First-principles data

| compound | system | method | remark | result |
|---|---|---|---|---|
| Cu(111) (clean surface) | reaction HfCl4 → HfCl3* + Cl* at a full inhibitor layer of FC6H4NH2 (bound by FC6H4NH2 → C6H5NF* + ½ H2; 5.4 per nm²), less one molecule per cell,, 1.48 nm² periodic slab model | optB88-vdW//r2SCAN+rVV10 | not checked against measurements; the inhibitors move aside, over an unknown barrier; the top may be a constrained point on the way into the layer | ETS − E(separated reactants) 0.49 eV; barrier height measured from the adsorbed state 1.03 eV; TS energy on the inhibited surface relative to that on the uninhibited surface, each at its best site 1.20 eV |
| SiO2(101) (α-cristobalite, 4.9 single SiOH/nm²) | reaction Ru(tmm)(CO)3 → Ru(tmm)(CO)2* + CO (Ru(tmm)(CO)3 = tricarbonyl(trimethylenemethane)ruthenium) at a full inhibitor layer of (dimethylamino)trimethylsilane (bound by SiMe3(NMe2) + H* → SiC3H9* + C2H7N; 2.5 per nm²), less one molecule per cell,, 1.63 nm² periodic slab model | r2SCAN+rVV10 | not checked against measurements | ETS − E(separated reactants) 1.15 eV; barrier height measured from the adsorbed state 1.91 eV; TS energy on the inhibited surface relative to that on the uninhibited surface, each at its best site 0.04 eV; reaction energy from the separated reactants to the adsorbed products 0.73 eV; overall reaction energy, separated reactants to separated products 1.01 eV |
| Ru(0001) (clean surface) | reaction NiCp2 → Ni(C5H5)* + C5H5* (NiCp2 = bis(cyclopentadienyl)nickel) at a full inhibitor layer of (dimethylamino)trimethylsilane (bound by SiMe3(NMe2) → SiC5H14N* + ½ H2; 1.9 per nm²), 1.57 nm² periodic slab model | r2SCAN+rVV10 | not checked against measurements; from a constrained structure, not a true saddle; the inhibitors move aside, over an unknown barrier; the top may be a constrained point on the way into the layer | ETS − E(separated reactants) 0.23 eV; TS energy on the inhibited surface relative to that on the uninhibited surface, each at its best site 3.76 eV |
| W(110) (clean surface) | reaction Hf(NMe2)4 → C8H23HfN4* + H* (by C-H scission; Hf(NMe2)4 = tetrakis(dimethylamido)hafnium) at a full inhibitor layer of pentanenitrile (bound by BuCN → C5H8N* + ½ H2; 2.7 per nm²), 1.48 nm² periodic slab model | optB88-vdW//r2SCAN+rVV10 | not checked against measurements | ETS − E(separated reactants) 0.06 eV; barrier height measured from the adsorbed state 1.14 eV; TS energy on the inhibited surface relative to that on the uninhibited surface, each at its best site 2.99 eV |